DFT results

[r2SCAN + spin-orbit coupling] Ag2GeS4Sr in #23, free carriers (electrons) (remark: The undoped crystal's own electrons and holes change the coefficient by 10 μV/K or more up to 10¹⁸ per cm³ at 900 K, and the second set's often at heavier doping and lower temperature too. Those values hang on the gap, and on giving electrons and holes the same relaxation time. r2SCAN usually makes a gap too narrow. HSE06 gives these bands a gap of 1.41 eV): thermoelectric power (TEP) at 600 K with doping of 1e+18 per cubic centimetre = -446 μV K⁻¹, thermoelectric power (TEP) at 600 K with doping of 1e+19 per cubic centimetre = -257 μV K⁻¹, thermoelectric power (TEP) at 600 K with doping of 1e+20 per cubic centimetre = -123 μV K⁻¹